DFT results

Within a mean-field microkinetic model on r2SCAN+rVV10//rev-vdW-DF2 (worse than guessing on published processes), Rh thermal ALD on Rh(211) with Rh(CH2CHCH2)(CO)2 as the precursor and O2 as the co-reactant (doses: 10 Pa for 2 s then 100 Pa for 10 s, with 5 s purges) (remark: this model missed its lab check; every site acts as a step edge in the model; the precursor already loosens a ligand as it lands; the model has no sink for the precursor's carbon, so any that stays limits growth; saturation is unsure, as dense layers rebuild the surface; the slab's lower magnetic state isn't used) is found to have a lowest temperature of the ALD window (scanned from 50 to 400 °C) of 150 °C.

Within RPBE, an iridium vacancy complexed with a magnesium substitutional in Ir (in the lowest form on its migration path) (remark: the same calculation in PBEsol missed its lab check) is found to have a relaxation volume of -3.7 Å³.

180° domain wall on (010) in ferroelectric orthorhombic Pca2_1 Hf0.5Zr0.5O2 with Hf substituted for Zr at the wall (with the tetragonal pattern kept and the polar layers in register, cations ordered in planes that alternate along c, charge 0, defect at (0.5, 0, 0.5) of the non-polar parent's cell, one defect per 53 Å² of wall, wall moving with oxygen staying in its cation tetrahedron) was studied in PBEsol on r2SCAN+rVV10 geometries (remark: not checked against measurements), where its barrier for the wall to step through the defect (easier direction) equals 0.149 eV, its barrier for the wall to step through the defect (harder direction) equals 0.173 eV, its highest overall climb for the wall to pass the defect (easier direction) equals 0.175 eV, its highest overall climb for the wall to pass the defect (harder direction) equals 0.176 eV and its barrier for the same area of wall without the defect equals 0.127 eV.

Within ωB97M-V/SMD//B3LYP-D4, SiH(SiH3)2-SiH3 + HO2⁻ (aqueous Si–Si cleavage, O–O bond retained, Si cluster model) (3 further explicit waters, etchant at 1 mol/L, associative path) (remark: this method missed its lab check) is found to have a Gibbs energy of the reactant complex relative to the separated reactants (25 °C) of 23.8 kJ/mol, a Gibbs energy of the first transition state relative to the separated reactants (Si-O forms, 25 °C) of 33.5 kJ/mol, a Gibbs energy of the intermediate relative to the separated reactants (adduct, 25 °C) of 24.5 kJ/mol, a Gibbs energy of the second transition state relative to the separated reactants (Si-Si breaks and H transfer, 25 °C) of 83.5 kJ/mol and a Gibbs energy of the product complex relative to the separated reactants (25 °C) of -40.1 kJ/mol.